DFT results

Crystal	Symmetry	Case	Theory	Remark	net spin moment [μB per atom]
L12 MnZn3	-	-	PBE	not the ground state	0.66
monoclinic Fe3NiO8Ti2	C2/c, No. 15	-	r2SCAN	-	0.14
tetragonal Mn3Si (trimanganese silicide)	I4/mmm, No. 139	with the lattice vectors of Mn3Ga	PBEsol	-	0.23
tetragonal HfO8Ti2W	P-4m2, No. 115	(110) in-plane biaxial strain of +1%	PBEsol	-	0.11
cubic EuMg	Pm-3m, No. 221	-2% axial strain in the [001] direction	r2SCAN	-	3.63
orthorhombic Al4CoCu2Pt	Cmmm, No. 65	-	PBEsol	-	0.07
monoclinic FeKO3Rb2	C2/m, No. 12	-	PBE+U	-	0.00
cubic AlFeO6Y2	Fm-3m, No. 225	external pressure of 5 GPa	PBE+U	-	0.50